formula & symmetry & case & theory & remark & substitution energy E_sub [eV] \\
\hline
α-cristobalite BeF2 & P41212 & Cl_{F}, substituted fraction x = 1/16 & mBEEF & doubtful: it includes the strain energy of another functional's geometry & 2.87 \\